Formula; Space group; System; Functional; Result
Sr2TiGeO6; Fm-3m; -; DFT (LDA); softest optical mode frequency at q = 0 (negative if unstable) -32.92 cm⁻¹
TaNi2Al; No. 225; -0.5% (001) biaxial strain; PBEsol+DMFT; "maximum long-time d-shell magnetic moment in the paramagnetic phase 0.062 μB; maximum short-time (τ = 0) d-shell moment 1.018 μB; QP mass enhancement 1.192"